HSE06 predicts that a hafnium-for-aluminum substitution neighboring a silicon-for-aluminum substitution in α-Al2O3 (lowest-energy configuration for each charge state) (remark: the pair may not be bound; its two charges lie on unlike sites or axes; not checked against measurements) has a transition level above the valence band top at a hydrostatic volume change of -1.5% (+2/0) of 5.595 eV, a transition level above the valence band top at a hydrostatic volume change of +1.5% (+2/0) of 5.402 eV, a transition level above the valence band top at -2% biaxial strain in the (001) plane (+2/0) of 5.676 eV, a transition level above the valence band top at +2% biaxial strain in the (001) plane (+2/0) of 5.104 eV, a transition level above the valence band top at -1% strain under uniaxial stress along [100] in the most favourable orientation (+2/0) of 5.535 eV and a transition level above the valence band top at +1% strain under uniaxial stress along [100] in the most favourable orientation (+2/0) of 5.437 eV.
HSE06 gives carbon on the silicon site neighboring carbon on the silicon site in 4H-SiC (lowest-energy configuration for each charge state) (remark: a charge isn't stable at this strain; not checked against measurements) a transition level above the valence band top at a hydrostatic volume change of -1.5% (+2/+1) of 0.150 eV and a transition level above the valence band top at -2% biaxial strain in the (001) plane (+2/+1) of 0.103 eV.
HSE06 gives a substitutional platinum atom neighboring a fluorine interstitial defect in Si (lowest-energy configuration for each charge state) (remark: a charge isn't stable at this strain) a transition level above the valence band top at a hydrostatic volume change of -1.5% (0/-1) of 0.683 eV, a transition level above the valence band top at -2% biaxial strain in the (001) plane in the most favourable orientation (0/-1) of 0.462 eV and a transition level above the valence band top at -1% strain under uniaxial stress along [110] in the most favourable orientation (0/-1) of 0.559 eV.
HSE06 gives Fe on Ga's site next to Zn on Ga's site in beta-Ga2O3 (C2/m) (in its lowest form at each charge) (remark: the supercell may bias an open shell's anisotropy; not checked against measurements) a transition level above the valence band top at a hydrostatic volume change of -1.5% (0/-1) of 1.344 eV, a transition level above the valence band top at a hydrostatic volume change of +1.5% (0/-1) of 1.232 eV, a transition level above the valence band top at -2% biaxial strain in the (001) plane (0/-1) of 1.415 eV, a transition level above the valence band top at +2% biaxial strain in the (001) plane (0/-1) of 1.061 eV, a transition level above the valence band top at -1% strain under uniaxial stress along [100] (0/-1) of 1.309 eV and a transition level above the valence band top at +1% strain under uniaxial stress along [100] (0/-1) of 1.274 eV.
HSE06 predicts that silicon on the hafnium site neighboring a hydrogen interstitial defect in HfSiO4 (No. 141) (lowest-energy configuration for each charge state) (remark: the supercell may bias an open shell's anisotropy; not checked against measurements) has a transition level above the valence band top at a hydrostatic volume change of -1.5% (+2/+1) of 0.303 eV, a transition level above the valence band top at a hydrostatic volume change of +1.5% (+2/+1) of 0.375 eV, a transition level above the valence band top at -2% biaxial strain in the (001) plane (+2/+1) of 0.267 eV, a transition level above the valence band top at +2% biaxial strain in the (001) plane (+2/+1) of 0.408 eV, a transition level above the valence band top at -1% strain under uniaxial stress along [100] in the most favourable orientation (+2/+1) of 0.325 eV and a transition level above the valence band top at +1% strain under uniaxial stress along [100] in the most favourable orientation (+2/+1) of 0.357 eV.
HSE06 predicts that Be on Al's site next to Zr on Al's site in wurtzite AlN (P63mc) (in its lowest form at each charge) (remark: its two charges lie on unlike sites or axes; not checked against measurements) has a transition level above the valence band top at a hydrostatic volume change of -1.5% (+1/0) of 0.376 eV, a transition level above the valence band top at a hydrostatic volume change of +1.5% (+1/0) of 0.504 eV, a transition level above the valence band top at -2% biaxial strain in the (001) plane (+1/0) of 0.618 eV, a transition level above the valence band top at +2% biaxial strain in the (001) plane (+1/0) of 0.228 eV, a transition level above the valence band top at -1% strain under uniaxial stress along [100] in the most favourable orientation (+1/0) of 0.477 eV and a transition level above the valence band top at +1% strain under uniaxial stress along [100] in the most favourable orientation (+1/0) of 0.402 eV.
HSE06 gives a nitrogen-for-oxygen substitution neighboring a niobium-for-hafnium substitution in m-HfO2 (lowest-energy configuration for each charge state) (remark: the pair may not be bound; the supercell may bias an open shell's anisotropy; its two charges lie on unlike sites or axes; not checked against measurements) a transition level above the valence band top at a hydrostatic volume change of -1.5% (-1/-2) of 4.996 eV, a transition level above the valence band top at a hydrostatic volume change of +1.5% (-1/-2) of 4.810 eV, a transition level above the valence band top at -2% biaxial strain in the (001) plane (-1/-2) of 5.065 eV, a transition level above the valence band top at +2% biaxial strain in the (001) plane (-1/-2) of 4.740 eV, a transition level above the valence band top at -1% strain under uniaxial stress along [100] (-1/-2) of 4.955 eV and a transition level above the valence band top at +1% strain under uniaxial stress along [100] (-1/-2) of 4.830 eV.
HSE06 gives a titanium-for-zirconium substitution neighboring an yttrium-for-zirconium substitution in monoclinic ZrO2 (No. 14) (lowest-energy configuration for each charge state) (remark: the pair may not be bound; the supercell may bias an open shell's anisotropy; not checked against measurements) a transition level above the valence band top at a hydrostatic volume change of -1.5% (-1/-2) of 4.124 eV, a transition level above the valence band top at a hydrostatic volume change of +1.5% (-1/-2) of 4.022 eV, a transition level above the valence band top at -2% biaxial strain in the (001) plane (-1/-2) of 4.350 eV, a transition level above the valence band top at +2% biaxial strain in the (001) plane (-1/-2) of 3.862 eV, a transition level above the valence band top at -1% strain under uniaxial stress along [100] (-1/-2) of 4.113 eV and a transition level above the valence band top at +1% strain under uniaxial stress along [100] (-1/-2) of 4.010 eV.
HSE06 gives Ga on As's site next to a vacancy of As in zinc-blende GaAs (F-43m) (in its lowest form at each charge) a transition level above the valence band top at a hydrostatic volume change of -1.5% (+1/0) of 0.315 eV, a transition level above the valence band top at -2% biaxial strain in the (001) plane in the most favourable orientation (+1/0) of 0.183 eV, a transition level above the valence band top at -1% strain under uniaxial stress along [110] in the most favourable orientation (+1/0) of 0.355 eV and a transition level above the valence band top at +1% strain under uniaxial stress along [110] in the most favourable orientation (+1/0) of 0.516 eV.